According to r2SCAN+rVV10, a free-standing (110) film of 8 cation layers cut from polar orthorhombic (Pca21) HfO2 (polar axis c, with 1 × (O added as a peroxide) on each face per 36 Å² cell) (remark: not checked against measurements) has a surface energy (mean of both faces, relative to the crystal and free O2 at 0 K) of 2.06 J/m², an energy relative to the bulk monoclinic (P21/c) phase and free O2 at 0 K of 631.5 meV per cation, an energy of the crystal that it was cut from relative to the bulk monoclinic (P21/c) phase of 44.8 meV per cation, an energy change from the bare film (per O added as a peroxide, taking up O2, negative if favorable) of -0.028 eV, a magnitude of the difference between its faces' vacuum levels of 1.83 eV and a change in ionisation energy from the bare film (from the bulk band edge, mean of both faces) of 1.40 eV.
At the HSE06 on r2SCAN+rVV10 geometries level, a freestanding (001)-oriented monoclinic ZrO2 (P21/c) thin film with a thickness of 6 cation layers (added O coverage of 2 per 27 Å² on each face, bound as peroxide) (remark: not checked against measurements) shows a surface energy (mean of both faces, relative to the crystal and free O2 at 0 K) of 1.98 J/m², an energy relative to the bulk monoclinic (P21/c) phase and free O2 at 0 K of 552.1 meV per cation, an energy change from the bare film (per O added as a peroxide, taking up O2, negative if favorable) of 0.420 eV, a magnitude of the difference between its faces' vacuum levels of 0.00 eV and a change in ionisation energy from the bare film (from the bulk band edge, mean of both faces) of 1.31 eV.
According to r2SCAN on r2SCAN+rVV10 geometries, a free-standing (100) film of 6 cation layers cut from β (C2/m) Ga2O3 (indexed on a 12.2 × 3.0 × 5.8 Å cell, 2×1 cell, with 2 NH3 taken up on each face per 35 Å² cell) (remark: not checked against measurements) has a surface energy (mean of both faces, relative to the crystal and free NH3 at 0 K) of 0.12 J/m², an energy relative to the bulk β (C2/m) phase and free NH3 at 0 K of 22.0 meV per cation and an energy change from the bare film (per NH3 taken up, negative if favorable) of -0.612 eV.
At the RPBE on rescaled PBEsol geometries level, the (5 -1 1) surface plane of Cu (copper) (space group Fm-3m, no. 225) (stepped surface with (100) terraces, unreconstructed) (remark: not checked against measurements) shows a surface energy of 1.29 J/m².
At the HSE06 on r2SCAN+rVV10 geometries level, a free-standing Hf0.5Zr0.5O2 slab (parent phase: tetragonal P42/nmc, orientation: (110), cation layers: 6) (3.6 x 3.6 x 5.2 Å reference cell for hkl, interleaved Hf and Zr planes, top and bottom surfaces each with 2 HF adsorbed per 26 Å² cell) (remark: not checked against measurements; it may have no barrier to the lower form; only metastable) shows a surface energy (mean of both faces, relative to the crystal and free HF at 0 K) of -0.94 J/m², an energy relative to the bulk monoclinic (P21/c) phase and free HF at 0 K of -131.9 meV per cation and an energy change from the bare film (per HF taken up, negative if favorable) of -2.252 eV.
At the rev-vdW-DF2 level, a (311) slab of CoSi2 (cobalt disilicide) (space group Fm-3m, no. 225) (outer planes as cut: Si/Co/Si/Si at depths of 0.0/0.4/0.8/1.6 Å) (remark: not checked against measurements) shows a surface energy of 2.20 J/m².
At the LDA on r2SCAN+rVV10 geometries level, a freestanding anatase (I41/amd) TiO2 (101) slab with 4 cation layers (cell: 2×1, cell area: 39 Å², NH3 uptake: 1 per face per cell) (remark: not checked against measurements) shows a surface energy (mean of both faces, relative to the crystal and free NH3 at 0 K) of 0.24 J/m² and an energy change from the bare film (per NH3 taken up, negative if favorable) of -1.311 eV.
According to r2SCAN+rVV10//rev-vdW-DF2, the (011) surface of Rh2Si (space group Pnma) (outer planes as cut: Rh2/Rh2/Rh2/Rh2 at depths of 0.0/0.9/1.3/2.2 Å, axes: 5.5 × 3.9 × 7.4 Å) (remark: not checked against measurements) has a surface energy (at mid-range chemical potentials) of 3.57 J/m².
At the r2SCAN+rVV10//rev-vdW-DF2 level, the (210) surface of CoSi (space group P213) (outer planes as cut: CoSi/CoSi/CoSi/Si at depths of 0.0/1.4/1.6/1.7 Å) (remark: not checked against measurements) shows a surface energy of 3.00 J/m².